At the r2SCAN level, LiTi2In in I4/mmm shows a density of 5.08 g/cm^3, an atomization energy per atom of 3.40 eV atom⁻¹ and a D(EF) of 0.81 per eV per atom.
According to HSE06+D3, Ba3Hf2O7 in I4/mmm has a cell volume per atom of 15 Å³/atom.
At the r²SCAN+rVV10 level, Bi2AcO4Br in P4/mmm shows a density of 8.68 g/cm^3, an E_hull (compound itself excluded from the hull) of -43 meV per atom and an atomization energy per atom of 4.87 eV atom⁻¹.
According to r2SCAN, LiNd2OsO6 in P2_1/c (remark: 4f moments left out) has a magnetic moment per atom of 0.0 μ_B/atom.
According to r²SCAN+rVV10, CsRb2P in Fm-3m has a density of 3.87 g/cm^3, an E_hull (compound itself excluded from the hull) of 0 meV per atom and an atomization energy per atom of 1.81 eV atom⁻¹.
At the r²SCAN+U+rVV10 level, V2MoCl7 in C2/m shows a largest site-resolved magnetic moment of 2.42 μ_B and a μ_0M_s of 0.00 T.
At the HSE06 level, Y2MgF8 in C2/m shows a theoretical bandgap of 9.6 eV.
At the DD-r²SCANH with spin-orbit coupling level, CsCu3Se2 in P-3m1 shows a theoretical bandgap of 3.0 eV.
Measurements on Li3N (P6/mmm) find a band gap of 2.2 eV (300 K). According to HSE06, Li3N (lithium nitride) in Fm-3m has a theoretical bandgap of 5.0 eV.
According to HSE06, CsSrCuC4 in Cm has a theoretical Eg (direct) of 3.80 eV.
According to r2SCAN, Rb2NaInF6 in Fm-3m has a rigidity modulus of 25 GPa and a Young's modulus E of 64 GPa.
At the r2SCAN level, Rb2MgBeF6 in Fm-3m shows a cell volume per atom of 12 Å³/atom.